DFT results

formula  system  functional  remark  zinc-67 quadrupolar coupling C_Q [MHz]
amorphous phase of InGaZnO4 (270 K/ps quench)  Zn atom (bonded to 4 O at 1.86 to 2.15 Å), non-defective cell, melt-quench realization 2  HSE06 on r2SCAN geometries  such values missed their lab check; a learned potential made the glass  32.2